Crystal; Symmetry; Case; Theory; Remark; Result
orthorhombic perovskite BTO; -; [001]–[010] shear strain: +1.8%; GLLB-SC; doubtful; directionally averaged hole effective mass (harmonic mean) 1.448 m₀
orthorhombic Ag2Cu4Pt; Imm2, #44; +2.4% [100] uniaxial strain; DFT (PBEsol); -; "DOS near EF (about ±0.2 eV) 0.311 states/eV per atom; strain energy per atom 2.452 meV atom⁻¹; applied uniaxial stress (σ > 0 for tension) 2.305 GPa"